First-principles data

## (101) face of alpha-cristobalite SiO2 carrying 4.9 hydroxyls per square nanometre as single silanols, C atom (in C4H13N2OZr; bonded to 3 H and N; C-N 1.45 Å) of the adsorbed product of the step O-Zr(NMe2)3* + H2O → O-Zr(NMe2)2(OH)* + HNMe2 (earlier: Zr(NMe2)4 binds at O-H and loses NMe2 as HNMe2), surface concentration Γ = 0.61 nm⁻²
PBEsol ΔSCF on r²SCAN+rVV10 geometries results
remark: its lab check passed, but had no case like this; the product may have lower forms
carbon 1s ionisation energy referred to the adsorbate-free surface's vacuum level after calibration against a single measured line: 291.62 eV

## gaseous MeCH=NH, name: ethanimine
binary-encounter-Bethe (BEB) theory on Hartree-Fock orbitals with an ωB97M-V threshold results
remark: not checked against measurements
total EI cross section (12 eV): 0.215 Å²
total EI cross section (15 eV): 0.793 Å²
total EI cross section (20 eV): 2.23 Å²
total EI cross section (30 eV): 4.56 Å²
total EI cross section (50 eV): 6.63 Å²
total EI cross section (70 eV): 7.14 Å²

## dissociation of aqueous [TeO(OH)2(H2O)] into [TeO2(OH)]⁻, H⁺ and H2O
ωB97M-V/C-PCM//B3LYP-D4 with no outer waters and a literature proton hydration energy results
remark: the same calculation in ωB97M-V/SMD missed its lab check
pKa value at 25 °C: 8.5

## O-site N dopant in a-InGaZnO4, first shell of the O site before the defect is introduced: Ga at 1.86 Å, Zn at 1.97 Å, In at 2.21 Å
HISS results
remark: a learned potential made the glass; not checked against measurements, and a related check on crystals missed; a single hole may be bound too weakly; one site in one model
effective electron correlation energy (U): -0.14 eV

## amorphous Al2O3 with an orthorhombic Hf0.5Zr0.5O2(100) overlayer, Zr atom (bonded to 7 O at 2.04 to 2.29 Å; 6.4 Å into the orthorhombic Hf0.5Zr0.5O2 from the interface) in a stack
PBEsol ΔSCF on HSE06 geometries results
remark: atoms' shifts narrowly missed their lab check; one small model of the interface; the alloy is an ordered stand-in
ΔBE(Zr 3d) vs. the o-Hf0.5Zr0.5O2 interior mean: -0.09 eV
initial-state part of the Zr 3d shift (relative to the mean line inside the orthorhombic Hf0.5Zr0.5O2): -0.08 eV
final-state (screening) part of the Zr 3d shift (relative to the mean line inside the orthorhombic Hf0.5Zr0.5O2): -0.01 eV

## SiCH3* + H* → CH4* + Si* step on the Si-terminated (111) facet of CoSi2
harmonic transition-state theory on optB88-vdW//rev-vdW-DF2 results
remark: the same calculation in rev-vdW-DF2 missed its lab check on barriers
log10(kf/s⁻¹) at 200 °C, per site at unit coverages: -12.0
log10(kf/s⁻¹) at 300 °C, per site at unit coverages: -7.6
log10(kf/s⁻¹) at 400 °C, per site at unit coverages: -4.5
log10 of the reverse reaction rate per site in s⁻¹ at unit coverages and 300 °C: -6.8

## tetragonal (P42/nmc) Hf0.5Zr0.5O2 with Gd on 3.12% of the cation sites, Sc on 3.12% of the cation sites and compensating vacancies on 1.56% of the O sites, stress-free, one quasi-random Hf15Zr15GdScO63 cell
LDA results
remark: not checked against measurements
shortest pseudocubic lattice parameter: 5.026 Å
intermediate-length cell edge in the pseudocubic setting: 5.029 Å
largest pseudocubic lattice parameter: 5.097 Å

## clean (110) facet of rutile-structured TiO2, reaction Ti(CH3COO)2* + CH3COOH(g) → Ti(CH3COO)3* + H* (on O) at a top Ti atom (originally bonded to 5 O), surface unit cell of 1.15 nm²
HSE06-D3(BJ)//r²SCAN+rVV10 results
remark: not checked against measurements; a state may be metastable; sensitive to the slab's thickness
ligand uptake energy (negative = exothermic): -0.69 eV

## polar orthorhombic (Pca21) HfO2 with Ce on 6.25% of the cation sites, (111) film at 0% biaxial strain, one quasi-random Hf30Ce2O64 cell, single domain, axis 1 the long one and 3 along the polarization as counted from fluorite
r²SCAN results
remark: not checked against measurements
elastic constant C44: 93 GPa
elastic constant C55: 87 GPa
elastic constant C66: 128 GPa

## the reactant complex of the gas-phase oxygen transfer WO3 + CO → WO2 + CO2, singlet
PBE0-D3(BJ)//ωB97X-D3(BJ) results
remark: not checked against measurements
enthalpy minus the summed enthalpies of the isolated reactants, all at 298 K: -142.7 kJ mol⁻¹

## [Cu(H3SiO4)(H2O)5]⁺ in aqueous solution, octahedral, doublet, ligand bound by 1 O, protonated at O ×3; ligand, in any protonation state: silicate
B3LYP-D4/C-PCM with no outer waters results
Cu–O(ligand) bond length: 1.913 Å
shortest bond distance between copper and an aqua ligand: 2.031 Å
length of the longest copper–water bond: 2.398 Å

## single-atom F adsorbate on the Mo(321) facet
detailed balance with unit sticking on rev-vdW-DF2 results
remark: this method missed its lab check on binding energies
log10(kd/s⁻¹) for desorption at 200 °C: -46.7
log10(kd/s⁻¹) for desorption at 300 °C: -36.0
log10(kd/s⁻¹) for desorption at 400 °C: -28.5

## gas-phase electron-impact dissociative ionization e + NbCl3 → NbCl2⁺ + Cl + 2e
B2GP-PLYP-D3(BJ)//ωB97X-D3(BJ) results
remark: not checked against measurements
0 K thermochemical threshold energy: 12.34 eV

## otherwise clean Si0.5Ge0.5(001)-2×1 with its in-plane lattice constant fixed to that of Si (strain −2.0%), reaction SiH2* → SiH* + H* (decomposition of an adsorbed fragment; the group's H moves to a surface Ge atom that is bonded to its site) bridging neighbouring atoms of two dimers in one row (Si and Si), surface cell area 2.36 nm²
r²SCAN+rVV10 results
remark: one random arrangement of the alloy; the reference surface relaxed to a lower form
zero-point energy difference between transition state and initial state: -0.09 eV
change in zero-point energy on reaction: -0.04 eV

## amorphous Al2O3 with 7.2×10¹⁴ OH/cm², tricarbonyl(cycloheptatriene)molybdenum adsorbed on a full inhibitor layer of acetylacetone (enol) (bound by Hacac + OH* → C5H7O2* + H2O; 3.6 per nm²), less one molecule per cell,, 1.11 nm² surface unit cell
transition-state theory on rev-vdW-DF2//r²SCAN+rVV10 results
remark: not checked against measurements; one patch of a glass that a learned potential made; the slab has a lower form; with estimated vibrations
log10 of the molecular desorption rate constant in s⁻¹ at 150 °C: 11.9

## Σ3 (11 11 -1)/(115)[1-10] asymmetric tilt grain boundary in fcc Rh
LAK + Landauer transport results
remark: the same calculation in r2SCAN missed its lab check; may include another fault beside the boundary
area-normalized resistance: 0.237 fΩ m²
mean electron reflectance with the (11 11 -1) grain as the incident side: 35.3 %
mean electron reflectance with the (115) grain as the incident side: 36.6 %
ballistic Landauer conductance per unit area: 1.517 ×10¹⁵ S/m²

## short-circuited Ru(0001)/Pca2_1-Hf0.5Zr0.5O2(111)/Ru(0001) heterostructure, 6 cation planes thick, ordered alloy, hcp Ru strained to fit the film, abrupt single-domain model, polarization counted from cubic fluorite, with 1 O removed for each outermost cation at its top interface, polarized away from the top interface
RPBE on r²SCAN+rVV10 geometries results
remark: not checked against measurements
out-of-plane E-field in the film (negative if depolarizing): 2.5 MV/cm

## In-Ga-Zn oxide (amorphous, 1:3:2 metal atomic ratio), Ga atom (with a share of the trapped electrons; neighbours O at 1.88, 1.90 and 1.98 Å; nearest metal Ga at 2.57 Å; 1.41 Å from the defect) at an O vacancy (charge 0; the missing O was bonded to 3 Ga; nearest metals Ga at 1.4 Å, Ga at 1.7 Å, Ga at 1.9 Å, Zn at 3.5 Å and Zn at 3.5 Å)
HSE06 ΔSCF on r²SCAN geometries results
remark: not checked against measurements; a learned potential made the glass
EB(Ga 2p) − ⟨EB(Ga 2p, defect-free film)⟩: -0.10 eV

## HZO (Pc, monoclinic), La_{Zr} center, polar orthorhombic phase, Hf and Zr in alternate (001) planes, charge 0, spin 1/2, about C1 symmetry, nucleus: Hf with 7 O at 2.01 to 2.34 Å, 2.08 Å from the atom with the most spin
r²SCAN on HSE06 geometries results
remark: a lower, rearranged state exists; the isotropic part lacks core polarization
Hf-177 isotropic HFCC: -20.9 MHz
axial part (A∥ − A_iso)/2 of the ¹⁷⁷Hf hyperfine tensor: -0.88 MHz

## beta-silicon nitride, Sn_{Si} center, charge -1, spin 1/2, about Cs symmetry, nucleus: N with 3 Si at 1.74 to 1.77 Å, 3.03 Å from the atom with the most spin
HSE results
remark: this charge is never the stable one
isotropic part of the nitrogen-14 hyperfine tensor: 3.65 MHz
b(¹⁴N) in A∥ = a + 2b: 1.16 MHz
CQ(¹⁴N): -2.48 MHz
nuclear quadrupole coupling asymmetry η: 0.25
net unpaired spin inside the atomic Voronoi polyhedron: 0.046 electrons
integrated s spin density inside the atomic PAW sphere: 0.001 electrons

## aqueous cleavage of the Si-O bond of Si(OH)3-OAs(OH)2 (a cluster model of arsenic-doped oxide) by water, associative mechanism in pure water, 3 extra explicit H2O, alternative to the lowest-energy path found
LC-ωPBE-D3(BJ)/SMD//B3LYP-D4 results
remark: this method missed its lab check
ΔG‡ at 25 °C (maximum rise in G from the reactants or any prior minimum): 77.8 kJ mol⁻¹

## Pt(MeCp)(CH3)3 adsorbed on Si-terminated PtSi(011) (axes b < a < c)
r²SCAN+rVV10//rev-vdW-DF2 results
remark: the same calculation in rev-vdW-DF2 missed its lab check
adsorption energy, with more negative values meaning stronger binding: -1.26 eV
formation energy, ΔE_form, using solid Pt, CH4 gas and H2 gas as references: 9.53 eV

## amorphous hydrogenated silicon carbide (a-SiC:H) containing 42 at.% hydrogen (Si40C44H60 model), one triplet O2 molecule, at the bottleneck of one cell, in a ring of 9 Si and 9 C atoms, centered 1.66 Å from the nearest atom of the unperturbed glass, shortest contact O–H 1.87 Å
r²SCAN on r²SCAN+rVV10 geometries results
remark: not checked against measurements; the glass is a bond-switching model; the search can miss sites where the gas takes an electron or reacts
ETS − E_gas for permeation (TS: highest point of the easiest path through the glass, gas: free-gas reference state): 1.76 eV
energy barrier for diffusion along the easiest path through the glass (highest point minus lowest-energy site): 1.64 eV

## substrate-free film of 6 cation layers cut parallel to (0001) from a wurtzite-type AlN crystal (P63mc), clean surface
r²SCAN+rVV10 results
remark: not checked against measurements; it may have no barrier to the lower form; only metastable
average M–N_4c bond length on the positive polar face: 1.89 Å
mean QTAIM charge of N with 4 nearest-neighbour cations at the polarisation's positive face: -2.55 e

## pristine Ru(0001), reaction Ru(dmbd)(CO)3 → C9H9O3Ru* + H* (by C-H scission; Ru(dmbd)(CO)3 = tricarbonyl(2,3-dimethylbutadiene)ruthenium) at a full inhibitor layer of pyridine (bound by pyridine → pyridine*; 2.5 per nm²), 1.57 nm² surface unit cell
r²SCAN+rVV10 results
reacting C···H separation at the transition state: 1.49 Å
reacting H···Ru separation at the transition state: 1.64 Å
reacting C···Ru separation at the transition state: 2.19 Å

## GaN (P63mc) with Si on 2.78% of the N sites (1.2×10²¹ cm⁻³), periodic array of neutral dopants, at the undoped r2SCAN lattice, no spin-orbit coupling
HSE06 on r²SCAN geometries results
remark: not checked against measurements; the valence band edge is ill-defined
doping-induced valence-band-edge shift ΔEv for the lowest split component (majority spin): -0.138 eV
spectral weight, lowest split VBM level (majority spin): 75 %
ΔE on doping, 2nd-lowest split VBM level (majority spin): 1.055 eV
majority-spin spectral weight of the second-lowest VBM sublevel: 18 %

## CF3C(O)2CHC(O)CF(O)O on Cu(111)
rev-vdW-DF2 results
d_min(O–Cu), adsorbate O to surface Cu: 1.95 Å
d_min(C–Cu), adsorbate C to surface Cu: 2.16 Å
maximum O-C bond length within the adsorbate: 1.43 Å
largest C-C bond length inside the adsorbate: 1.60 Å
maximum C-F bond length within the adsorbate: 1.39 Å

## polar Pca2₁ phase of Hf0.5Zr0.5O2 with 3.12 cat.% Ca and compensating vacancies on 1.56% of O sites, (111) film, +3% biaxial strain, Zr16Hf15CaO63 SQS cell, homogeneous polarization switching with polar and spacer layers interchanged
r²SCAN+rVV10 results
average anion displacement during polarization switching, measured against the cations: 0.459 Å
effective charge of an anion over its travel: -1.95 e

## polar Pca2₁ phase of ZrO2 with 12.5 cat.% Yb and compensating vacancies on 3.12% of O sites, 0 GPa, Zr28Yb4O62 quasirandom supercell, single configuration
HSE results
remark: not checked against measurements; the polar phase is strongly distorted; uncertain, as one strain is very soft
K_VRH: 200 GPa
shear modulus (Voigt–Reuss–Hill average): 84 GPa

## gas-phase dissociative ionization e⁻ + MoMeF → MoMe + F⁺ + 2 e⁻
B2GP-PLYP-D3(BJ)//ωB97X-D3(BJ) results
remark: not checked against measurements
0 K thermochemical threshold energy: 22.54 eV

## Zr (P63/mmc), Hf on Zr's site at the I2 stacking fault on (0001)
r²SCAN results
nearest-neighbor distance of Hf on the site nearest the fault plane: 3.177 Å
nearest-neighbor distance of Hf far from the fault: 3.171 Å
relaxation volume far from the fault: -1.1 Å³

## a-HfO2/a-InGa3Zn2O8 interface with a nearby oxygen vacancy, 2.0 Å into the amorphous HfO2 from interface 2, total charge +2, reaction: H in the O vacancy + H on a nearby anion → the vacancy + H2
r²SCAN + harmonic transition-state theory results
remark: one path at one site in one model; the reactants have a lower arrangement; only H's modes are counted; no tunnelling; not checked against measurements
forward H/D kinetic isotope effect at 125 °C: 3.2
forward H/D kinetic isotope effect at 400 °C: 2.1